DFT results

- HfZn5 (P-62m): DFT (r2SCAN) ⟨q_Bader⟩(Hf) 1.45 e, ⟨q_Bader⟩(Zn) -0.29 e
- monoclinic Sr2Zn2AsP2 (C2/m): DFT (r2SCAN) ⟨q_Bader⟩(Sr) 1.43 e, ⟨q_Bader⟩(Zn) 0.56 e, ⟨q_Bader⟩(As) -1.20 e, ⟨q_Bader⟩(P) -1.39 e
- hexagonal Rb3NaIr2O9 (rubidium sodium iridium oxide) (P6_3/mmc): DFT (r2SCAN) ⟨q_Bader⟩(Rb) 0.88 e, ⟨q_Bader⟩(Na) 0.90 e, ⟨q_Bader⟩(Ir) 2.36 e, ⟨q_Bader⟩(O) -0.92 e
- hexagonal intermetallic BaAuZn (P-6m2): DFT (r2SCAN) ⟨q_Bader⟩(Ba) 1.26 e, ⟨q_Bader⟩(Au) -1.16 e, ⟨q_Bader⟩(Zn) -0.10 e
- tetragonal NpSbTe (P4/nmm): r2SCAN+rVV10 ⟨q_Bader⟩(Np) 1.55 e, ⟨q_Bader⟩(Sb) -0.49 e, ⟨q_Bader⟩(Te) -1.06 e
- tetragonal intermetallic NbIr4Al5 (P4/mmm): DFT (r2SCAN) ⟨q_Bader⟩(Nb) 0.01 e, ⟨q_Bader⟩(Ir) -2.42 e, ⟨q_Bader⟩(Al) 1.93 e
- monoclinic intermetallic AgGa4Al (C2/c): DFT (r2SCAN) ⟨q_Bader⟩(Ag) -0.30 e, ⟨q_Bader⟩(Ga) -0.14 e, ⟨q_Bader⟩(Al) 0.86 e
- tetragonal intermetallic NbCu3Zn2 (P4/mmm): DFT (r2SCAN) ⟨q_Bader⟩(Nb) 0.77 e, ⟨q_Bader⟩(Cu) -0.36 e, ⟨q_Bader⟩(Zn) 0.15 e
- Cm(CO3)F (P-62m): DFT (r2SCAN) average Bader charge of Cm 2.33 e, ⟨q_Bader⟩(C) 2.39 e, ⟨q_Bader⟩(O) -1.31 e, ⟨q_Bader⟩(F) -0.78 e
- monoclinic SrHfS3 (strontium hafnium sulfide) (C2/m): DFT (r2SCAN) ⟨q_Bader⟩(Sr) 1.54 e, ⟨q_Bader⟩(Hf) 2.26 e, ⟨q_Bader⟩(S) -1.27 e
- tetragonal SrSe3 (strontium selenide) (P-42_1m): r2SCAN+rVV10 ⟨q_Bader⟩(Sr) 1.53 e, ⟨q_Bader⟩(Se) -0.51 e
- orthorhombic intermetallic Au2Al (Pnma): DFT (r2SCAN) ⟨q_Bader⟩(Au) -0.99 e, ⟨q_Bader⟩(Al) 1.98 e
- TiCoRuGa (F-43m): DFT (r2SCAN) ⟨q_Bader⟩(Ti) 1.43 e, ⟨q_Bader⟩(Co) -0.54 e, ⟨q_Bader⟩(Ru) -1.10 e, ⟨q_Bader⟩(Ga) 0.21 e
- NaYSiS4 (P21): DFT (r2SCAN) ⟨q_Bader⟩(Na) 0.89 e, ⟨q_Bader⟩(Y) 2.05 e, ⟨q_Bader⟩(Si) 2.71 e, ⟨q_Bader⟩(S) -1.41 e
- SrRhGa2 (Cmcm): DFT (r2SCAN) ⟨q_Bader⟩(Sr) 1.36 e, ⟨q_Bader⟩(Rh) -1.20 e, ⟨q_Bader⟩(Ga) -0.08 e
- rhombohedral NiTcF6 (nickel technetium fluoride) (R-3): r2SCAN+U ⟨q_Bader⟩(Ni) 1.55 e, ⟨q_Bader⟩(Tc) 2.46 e, ⟨q_Bader⟩(F) -0.67 e
- rhombohedral Na2CaGeCl6 (R3): r2SCAN+rVV10 ⟨q_Bader⟩(Na) 0.88 e, ⟨q_Bader⟩(Ca) 1.60 e, ⟨q_Bader⟩(Ge) 1.21 e, ⟨q_Bader⟩(Cl) -0.76 e
- monoclinic intermetallic Y5Ru3 (C2/m): DFT (r2SCAN) ⟨q_Bader⟩(Y) 1.40 e, ⟨q_Bader⟩(Ru) -2.33 e
- K2Cd3O4 (C2/c): DFT (r2SCAN) ⟨q_Bader⟩(K) 0.82 e, ⟨q_Bader⟩(Cd) 1.12 e, ⟨q_Bader⟩(O) -1.25 e
- triclinic K3BiO4 (potassium bismuth oxide) (P-1): DFT (r2SCAN) ⟨q_Bader⟩(K) 0.84 e, ⟨q_Bader⟩(Bi) 2.36 e, ⟨q_Bader⟩(O) -1.22 e
- BaPtCl6 (R-3m): r2SCAN+rVV10 ⟨q_Bader⟩(Ba) 1.66 e, ⟨q_Bader⟩(Pt) 1.08 e, ⟨q_Bader⟩(Cl) -0.46 e
- monoclinic RbLiPbS2 (rubidium lithium lead sulfide) (C2/m): r2SCAN+rVV10 ⟨q_Bader⟩(Rb) 0.80 e, ⟨q_Bader⟩(Li) 0.88 e, ⟨q_Bader⟩(Pb) 0.87 e, ⟨q_Bader⟩(S) -1.27 e
- hexagonal Li2CO3 (P6_3/mcm): DFT (r2SCAN) ⟨q_Bader⟩(Li) 0.91 e, ⟨q_Bader⟩(C) 2.34 e, ⟨q_Bader⟩(O) -1.39 e
- cubic Mg8Rh4B (magnesium rhodium boride) (Fd-3m): DFT (r2SCAN) ⟨q_Bader⟩(Mg) 1.49 e, ⟨q_Bader⟩(Rh) -2.99 e, ⟨q_Bader⟩(B) 0.06 e
- trigonal intermetallic LaSc2 (P-3m1): DFT (r2SCAN) ⟨q_Bader⟩(La) -0.21 e
- Hf2AlSn (P21/m): DFT (r2SCAN) ⟨q_Bader⟩(Hf) 1.15 e, ⟨q_Bader⟩(Al) -0.45 e, ⟨q_Bader⟩(Sn) -1.85 e
- cubic Cs2PbMgI6 (cesium lead magnesium iodide) (Fm-3m): r2SCAN+rVV10 ⟨q_Bader⟩(Cs) 0.86 e, ⟨q_Bader⟩(Pb) 1.04 e, ⟨q_Bader⟩(Mg) 1.68 e, ⟨q_Bader⟩(I) -0.74 e
- monoclinic KAcTiS4 (potassium actinium titanium sulfide) (P2_1/m): r2SCAN+rVV10 ⟨q_Bader⟩(K) 0.85 e, ⟨q_Bader⟩(Ac) 2.09 e, ⟨q_Bader⟩(Ti) 1.77 e, ⟨q_Bader⟩(S) -1.18 e
- KSmP4O12 (C2/c): DFT (r2SCAN) ⟨q_Bader⟩(K) 0.91 e, ⟨q_Bader⟩(Sm) 2.40 e, ⟨q_Bader⟩(P) 3.88 e, ⟨q_Bader⟩(O) -1.57 e
- tetragonal intermetallic La5Sc4Ga4 (I4/m): DFT (r2SCAN) ⟨q_Bader⟩(La) 1.01 e, ⟨q_Bader⟩(Sc) 1.00 e, ⟨q_Bader⟩(Ga) -2.20 e
- orthorhombic CsSb (cesium antimonide) (P2_12_12_1): r2SCAN+rVV10 ⟨q_Bader⟩(Cs) 0.71 e, ⟨q_Bader⟩(Sb) -0.71 e
- Mg2Pd9Zn (P4/mmm): DFT (r2SCAN) ⟨q_Bader⟩(Mg) 1.62 e, ⟨q_Bader⟩(Pd) -0.43 e, ⟨q_Bader⟩(Zn) 0.58 e